{"compound": "rubidium sodium niobium oxide (RbNa₂Nb₃O₉)", "space_group": "P3c1", "method": "r²SCAN+rVV10", "pressure derivative of the average refractive index (dn/dP) [10⁻³ per GPa]": 9.75, "largest stress-optical coefficient [per TPa]": 132.9, "maximum M2 (longitudinal acoustic mode) [10⁻¹⁵ s³/kg]": 26.29, "Brillouin figure (n⁷p²/ρv)_max [10⁻⁹ m² s/kg]": 1383.3}
{"compound": "vacancy-ordered double perovskite Cs₂PdBr₆", "space_group": "Fm3̄m", "method": "r²SCAN+rVV10", "pressure derivative of the average refractive index (dn/dP) [10⁻³ per GPa]": 126.14, "largest stress-optical coefficient [per TPa]": 85.9, "maximum M2 (longitudinal acoustic mode) [10⁻¹⁵ s³/kg]": 541.02, "Brillouin figure (n⁷p²/ρv)_max [10⁻⁹ m² s/kg]": 2471.6}
{"compound": "YIO4", "space_group": "Cmcm", "method": "r²SCAN+rVV10", "pressure derivative of the average refractive index (dn/dP) [10⁻³ per GPa]": 5.61, "largest stress-optical coefficient [per TPa]": 14.9, "maximum M2 (longitudinal acoustic mode) [10⁻¹⁵ s³/kg]": 8.13, "Brillouin figure (n⁷p²/ρv)_max [10⁻⁹ m² s/kg]": 413.7}
{"compound": "Cs₃Cd₂I₂Br₅", "space_group": "I4/mmm", "method": "r²SCAN+rVV10", "pressure derivative of the average refractive index (dn/dP) [10⁻³ per GPa]": 25.63, "largest stress-optical coefficient [per TPa]": 12.62, "maximum M2 (longitudinal acoustic mode) [10⁻¹⁵ s³/kg]": 32.5, "Brillouin figure (n⁷p²/ρv)_max [10⁻⁹ m² s/kg]": 243.8}
{"compound": "schafarzikite-type ZnSb₂O₄", "method": "r²SCAN+rVV10", "pressure derivative of the average refractive index (dn/dP) [10⁻³ per GPa]": 16.87, "maximum M2 (longitudinal acoustic mode) [10⁻¹⁵ s³/kg]": 47.7, "Brillouin figure (n⁷p²/ρv)_max [10⁻⁹ m² s/kg]": 441.5}
{"compound": "BaSnP₂S₆", "space_group": "P2₁", "method": "r²SCAN+rVV10", "pressure derivative of the average refractive index (dn/dP) [10⁻³ per GPa]": 66.50, "largest stress-optical coefficient [per TPa]": 19, "maximum M2 (longitudinal acoustic mode) [10⁻¹⁵ s³/kg]": 167.94, "Brillouin figure (n⁷p²/ρv)_max [10⁻⁹ m² s/kg]": 3254}
{"compound": "ferroelectric CsH₂PO₄", "method": "r²SCAN+rVV10", "pressure derivative of the average refractive index (dn/dP) [10⁻³ per GPa]": 18.90, "largest stress-optical coefficient [per TPa]": 7.5, "maximum M2 (longitudinal acoustic mode) [10⁻¹⁵ s³/kg]": 12.18, "Brillouin figure (n⁷p²/ρv)_max [10⁻⁹ m² s/kg]": 163.9}
{"compound": "BaAl2Te4", "space_group": "P4/nbm", "method": "r²SCAN+rVV10", "pressure derivative of the average refractive index (dn/dP) [10⁻³ per GPa]": 47.78, "largest stress-optical coefficient [per TPa]": 30.3, "maximum M2 (longitudinal acoustic mode) [10⁻¹⁵ s³/kg]": 77.96, "Brillouin figure (n⁷p²/ρv)_max [10⁻⁹ m² s/kg]": 1611.8}
{"compound": "cesium copper oxide (CsCuO)", "space_group": "Cmcm", "method": "DFT-r2SCAN", "pressure derivative of the average refractive index (dn/dP) [10⁻³ per GPa]": 43.23, "largest stress-optical coefficient [per TPa]": 87.44, "maximum M2 (longitudinal acoustic mode) [10⁻¹⁵ s³/kg]": 404.54, "Brillouin figure (n⁷p²/ρv)_max [10⁻⁹ m² s/kg]": 1280.3}
{"compound": "RbClF2", "space_group": "R-3m", "method": "r²SCAN+rVV10", "pressure derivative of the average refractive index (dn/dP) [10⁻³ per GPa]": 17.11, "largest stress-optical coefficient [per TPa]": 8.4, "maximum M2 (longitudinal acoustic mode) [10⁻¹⁵ s³/kg]": 8.99}
{"compound": "cesium scandium tin oxide (CsScSn₂O₆)", "space_group": "C2/m", "method": "r²SCAN+rVV10", "pressure derivative of the average refractive index (dn/dP) [10⁻³ per GPa]": 2.54, "largest stress-optical coefficient [per TPa]": 9.9, "maximum M2 (longitudinal acoustic mode) [10⁻¹⁵ s³/kg]": 1.43, "Brillouin figure (n⁷p²/ρv)_max [10⁻⁹ m² s/kg]": 49.8}
{"compound": "Ag2ZrBr6", "space_group": "P-31m", "method": "r²SCAN+rVV10", "pressure derivative of the average refractive index (dn/dP) [10⁻³ per GPa]": 29.51, "largest stress-optical coefficient [per TPa]": 67.98, "maximum M2 (longitudinal acoustic mode) [10⁻¹⁵ s³/kg]": 72.02, "Brillouin figure (n⁷p²/ρv)_max [10⁻⁹ m² s/kg]": 1645}
{"compound": "cesium bismuth selenide (CsBiSe₂)", "space_group": "R3̄m", "method": "r²SCAN+rVV10", "pressure derivative of the average refractive index (dn/dP) [10⁻³ per GPa]": 9.64, "largest stress-optical coefficient [per TPa]": 69.61, "maximum M2 (longitudinal acoustic mode) [10⁻¹⁵ s³/kg]": 45.98, "Brillouin figure (n⁷p²/ρv)_max [10⁻⁹ m² s/kg]": 1024}
{"compound": "LiI", "space_group": "P63mc", "method": "r²SCAN+rVV10", "pressure derivative of the average refractive index (dn/dP) [10⁻³ per GPa]": 28.04, "largest stress-optical coefficient [per TPa]": 13.37, "maximum M2 (longitudinal acoustic mode) [10⁻¹⁵ s³/kg]": 20.9, "Brillouin figure (n⁷p²/ρv)_max [10⁻⁹ m² s/kg]": 204.5}
{"compound": "rubidium copper bromide (RbCuBr₂)", "space_group": "I4/mcm", "method": "r²SCAN+rVV10", "pressure derivative of the average refractive index (dn/dP) [10⁻³ per GPa]": 52.18, "largest stress-optical coefficient [per TPa]": 37.9, "maximum M2 (longitudinal acoustic mode) [10⁻¹⁵ s³/kg]": 85.14, "Brillouin figure (n⁷p²/ρv)_max [10⁻⁹ m² s/kg]": 858.4}
{"compound": "gold scandium chloride (AuScCl₄)", "space_group": "C2/c", "method": "r²SCAN+rVV10", "pressure derivative of the average refractive index (dn/dP) [10⁻³ per GPa]": 71.78, "largest stress-optical coefficient [per TPa]": 50.5, "maximum M2 (longitudinal acoustic mode) [10⁻¹⁵ s³/kg]": 181.26, "Brillouin figure (n⁷p²/ρv)_max [10⁻⁹ m² s/kg]": 1211.9}
{"compound": "CsTlSb₂O₄", "space_group": "C2", "method": "r²SCAN+rVV10", "pressure derivative of the average refractive index (dn/dP) [10⁻³ per GPa]": 53.76, "largest stress-optical coefficient [per TPa]": 41.91, "maximum M2 (longitudinal acoustic mode) [10⁻¹⁵ s³/kg]": 147.6, "Brillouin figure (n⁷p²/ρv)_max [10⁻⁹ m² s/kg]": 957.3}
{"compound": "BiMgO(BO₃)", "space_group": "Pnma", "method": "r²SCAN+rVV10", "pressure derivative of the average refractive index (dn/dP) [10⁻³ per GPa]": 9.30, "largest stress-optical coefficient [per TPa]": 12.32, "maximum M2 (longitudinal acoustic mode) [10⁻¹⁵ s³/kg]": 18.2, "Brillouin figure (n⁷p²/ρv)_max [10⁻⁹ m² s/kg]": 355.2}
{"compound": "cesium thallium oxide (CsTlO)", "space_group": "C2/m", "method": "r²SCAN+rVV10", "pressure derivative of the average refractive index (dn/dP) [10⁻³ per GPa]": 29.19, "largest stress-optical coefficient [per TPa]": 26.8, "maximum M2 (longitudinal acoustic mode) [10⁻¹⁵ s³/kg]": 44.3, "Brillouin figure (n⁷p²/ρv)_max [10⁻⁹ m² s/kg]": 416}
{"compound": "Hg₃SbS₄Cl", "space_group": "P6₃mc", "method": "DFT-r2SCAN", "pressure derivative of the average refractive index (dn/dP) [10⁻³ per GPa]": 81.18, "largest stress-optical coefficient [per TPa]": 41.01, "maximum M2 (longitudinal acoustic mode) [10⁻¹⁵ s³/kg]": 729.72, "Brillouin figure (n⁷p²/ρv)_max [10⁻⁹ m² s/kg]": 2543.3}
{"compound": "Na₅LiB₂P₄", "space_group": "P1̄", "method": "r²SCAN+rVV10", "pressure derivative of the average refractive index (dn/dP) [10⁻³ per GPa]": 21.10, "largest stress-optical coefficient [per TPa]": 65.66, "maximum M2 (longitudinal acoustic mode) [10⁻¹⁵ s³/kg]": 33.62, "Brillouin figure (n⁷p²/ρv)_max [10⁻⁹ m² s/kg]": 2005}
{"compound": "rubidium thallium iodide (Rb₂TlI₃)", "space_group": "P3̄m1", "method": "DFT-r2SCAN", "pressure derivative of the average refractive index (dn/dP) [10⁻³ per GPa]": 48.87, "largest stress-optical coefficient [per TPa]": 72.22, "maximum M2 (longitudinal acoustic mode) [10⁻¹⁵ s³/kg]": 90.5}
{"compound": "Tl₃MoO₄(HSeO₃)·2H₂O", "space_group": "P1", "method": "r²SCAN+rVV10", "pressure derivative of the average refractive index (dn/dP) [10⁻³ per GPa]": 35.83, "maximum M2 (longitudinal acoustic mode) [10⁻¹⁵ s³/kg]": 71.3, "Brillouin figure (n⁷p²/ρv)_max [10⁻⁹ m² s/kg]": 843}
{"compound": "RaAsS₃", "space_group": "C2/m", "method": "r²SCAN+rVV10", "pressure derivative of the average refractive index (dn/dP) [10⁻³ per GPa]": 56.16, "maximum M2 (longitudinal acoustic mode) [10⁻¹⁵ s³/kg]": 221.6, "Brillouin figure (n⁷p²/ρv)_max [10⁻⁹ m² s/kg]": 2059}